We ran GW (G0W0@PBE) on ScAlB2N4 [P3m1] (1 + 1 superlattice) and found that its calculated band-gap energy is 3.1 eV.
When a sheet of PbI2 is calculated with HSEsol, the calculated band-gap energy is 3.2 eV.